Computed values

Q: What does PBEsol give for a thin film exposing the (101) face of Mg$_2$Pt$_4$Pd$_2$B (~9 Å thick ({111} of the parent cubic lattice), outermost Mg replaced by Cd) (remark: doubtful)?
A: The density of states within about 0.2 eV of the Fermi level is 0.562 states/eV per atom.

Task: estimate the r2SCAN+D4 result for CdSb$_2$ (P$\bar{3}$m1, trigonal).
Answer: density of states within about 0.2 eV of the Fermi level 0.407 states/eV per atom

Q: What does r2SCAN give for Au$_3$Cu$_7$ (100) (C2/m, monoclinic) (19.9 Å slab)?
A: The density of states within about 0.2 eV of the Fermi level is 0.255 states/eV per atom.

Task: estimate the LDA result for a thin film exposing the (10$\bar{1}$0) face of Mg$_6$La$_2$Ge$_3$ (roughly 7 angstroms thick, using the ordered phase's crystallographic axes, outermost germanium atoms replaced by tin).
Answer: density of states within about 0.2 eV of the Fermi level 0.467 states/eV per atom

Task: estimate the MS-B86bl result for CaSc$_2$Pt$_3$ (110) (P4/mmm, tetragonal) (9.2 Å slab) (remark: doubtful).
Answer: density of states within about 0.2 eV of the Fermi level 0.503 states/eV per atom

Task: estimate the r2SCAN+D3(BJ)-ATM result for the (11-20) surface of Ba2PtGa (R3m) (4.5 Å film).
Answer: density of states within about 0.2 eV of the Fermi level 0.669 states/eV per atom

Q: What does optPBE-vdW give for the (10-10) surface of YPd2ZnGa2 (P-3m1) (11.0 Å film)?
A: The density of states within about 0.2 eV of the Fermi level is 0.550 states/eV per atom.

Task: estimate the r2SCAN result for TiRhCu$_2$ (I4/mmm, tetragonal).
Answer: density of states within about 0.2 eV of the Fermi level 0.404 states/eV per atom and mean Fermi velocity 4.019 10⁵ m/s

Q: What does PBEsol give for the (010) surface of Cu6Zn5Al (Cmmm) (12.6 Å film)?
A: The density of states within about 0.2 eV of the Fermi level is 0.296 states/eV per atom.

Q: What does LDA give for ordered InP$_{0.5}$Sb$_{0.5}$ (P2$_1$/m, monoclinic)?
A: The density of states within about 0.2 eV of the Fermi level is 0.393 states/eV per atom.

Q: What does WC give for a thin film exposing the (10$\bar{1}$1) face of Pt$_2$PdIn$_4$ (roughly 7 angstroms thick, using the ordered phase's crystallographic axes, outermost indium atoms replaced by gallium)?
A: The density of states within about 0.2 eV of the Fermi level is 0.372 states/eV per atom.

Task: estimate the LDA result for the (110) surface of Rh4PtGa5 (P4/mmm) (4.1 Å film) (remark: doubtful).
Answer: density of states within about 0.2 eV of the Fermi level 0.525 states/eV per atom

Task: estimate the r2SCAN result for Hf$_4$CoBi$_2$ (100) (I4/mcm, tetragonal) (10.9 Å slab).
Answer: density of states within about 0.2 eV of the Fermi level 0.937 states/eV per atom

Q: What does r2SCAN+D3(BJ)-ATM+SOC give for the (110) surface of HfPdAgAl (F-43m) (13.6 Å film)?
A: The density of states within about 0.2 eV of the Fermi level is 0.517 states/eV per atom.

Q: What does HSE06 give for Ti$_8$ZnSb$_2$ (001) (C2/m, monoclinic) (6.4 Å slab)?
A: The density of states within about 0.2 eV of the Fermi level is 1.016 states/eV per atom.

Q: What does LDA give for 1T-Ta$_2$CS$_2$?
A: The density of states within about 0.2 eV of the Fermi level is 0.257 states/eV per atom.

Q: What does HSE06 give for Mg$_4$Ir$_2$GeSi (11$\bar{2}$0) (P$\bar{6}$m2, hexagonal) (6.3 Å slab) (remark: doubtful)?
A: The density of states within about 0.2 eV of the Fermi level is 0.398 states/eV per atom.

Q: What does rMS-RPBEl give for SrNiAs$_2$ (Cmcm, orthorhombic) (remark: doubtful)?
A: The density of states within about 0.2 eV of the Fermi level is 0.327 states/eV per atom.

Q: What does r2SCAN+rVV10 give for Li$_2$NbF$_6$ (10$\bar{1}$1) (P$\bar{3}$1m, trigonal) (12.5 Å slab)?
A: The density of states within about 0.2 eV of the Fermi level is 1.086 states/eV per atom.

Task: estimate the r2SCAN result for Pt$_5$NiGe$_3$ (010) (Amm2, orthorhombic) (5.8 Å slab).
Answer: density of states within about 0.2 eV of the Fermi level 0.502 states/eV per atom

Task: estimate the r2SCAN+SOC result for Y$_3$Ag$_2$In (110) (P4/mmm, tetragonal) (10.2 Å slab).
Answer: density of states within about 0.2 eV of the Fermi level 0.796 states/eV per atom

Task: estimate the PBEsol result for TaRh$_2$ (001) (Cmcm, orthorhombic) (9.7 Å slab).
Answer: density of states within about 0.2 eV of the Fermi level 0.699 states/eV per atom

Q: What does r2SCAN give for Hf$_2$InN (11$\bar{2}$0) (R3m, rhombohedral) (4.8 Å slab)?
A: The density of states within about 0.2 eV of the Fermi level is 0.700 states/eV per atom.

Q: What does HSE06 give for the (100) surface of IrAu2Zn5 (I4/mmm) (8.0 Å film)?
A: The density of states within about 0.2 eV of the Fermi level is 0.220 states/eV per atom.

Task: estimate the HSE06 result for HfNb$_3$CN$_2$ (Imm2, orthorhombic).
Answer: density of states within about 0.2 eV of the Fermi level 0.361 states/eV per atom

Task: estimate the r2SCAN+rVV10 result for V$_2$Mo$_3$Cr$_4$ (10$\bar{1}$0) (P$\bar{3}$m1, trigonal) (3.6 Å slab).
Answer: density of states within about 0.2 eV of the Fermi level 1.075 states/eV per atom

Task: estimate the HSE06 result for TiTaMoIr (110) (F$\bar{4}$3m, cubic) (8.9 Å slab).
Answer: density of states within about 0.2 eV of the Fermi level 0.473 states/eV per atom

Q: What does PBEsol give for the (101) surface of VRu3Ge2 (P4/mmm) (8.5 Å film)?
A: The density of states within about 0.2 eV of the Fermi level is 0.750 states/eV per atom and the largest spin moment on one atom is 0.000 μB.

Task: estimate the r2SCAN result for Pd$_2$In$_3$ (P$\bar{3}$m1, trigonal).
Answer: density of states within about 0.2 eV of the Fermi level 0.274 states/eV per atom

Task: estimate the PBEsol result for PtNi$_4$CuAl$_4$ (010) (Amm2, orthorhombic) (7.6 Å slab).
Answer: density of states within about 0.2 eV of the Fermi level 0.573 states/eV per atom

Task: estimate the PBEsol result for Mg$_3$Gd (Fm$\bar{3}$m, cubic) (remark: not the ground state).
Answer: density of states within about 0.2 eV of the Fermi level 0.730 states/eV per atom, mean Fermi velocity 3.917 10⁵ m/s, spin polarisation near the Fermi level -29.15 % and largest spin moment on one atom 7.090 μB

Q: What does HSE06 give for IrRhPd (10$\bar{1}$0) (P$\bar{3}$m1, trigonal) (4.7 Å slab)?
A: The density of states within about 0.2 eV of the Fermi level is 0.877 states/eV per atom.